First-principles data

Q: What does PBEsol+SOC give for cubic lanthanum aluminum chromium oxide (La6AlCrO2) (space group Fm-3m, No. 225)?
A: The density of states within about 0.4 eV of the Fermi energy is 0.947 states/eV per atom, the maximum local spin moment is 3.722 μB and the maximum magnitude of the site-projected orbital moment is 0.034 μB.

Task: estimate the DFT (PBEsol) result for Ag2AuVS4 (space group I-42m).
Answer: unit cell dimension a 5.532 Å, c lattice constant 11.00 Å, density ρ 5.841 g cm⁻³, average nearest-neighbor distance 2.285 Å and minimum interatomic distance 2.172 Å

Task: estimate the DFT (PBEsol) result for the (11-20) trigonal MgPb2SSe2 surface (space group P3m1, No. 156) (t_film = 6.1 Å).
Answer: E_vac − E_CBM 3.9 eV

Q: What does SOGGA give for orthorhombic yttrium rhodium nickel silicide (YRh2NiSi2) (space group Imma, No. 74)?
A: The density of states within about 0.4 eV of the Fermi energy is 0.409 states/eV per atom.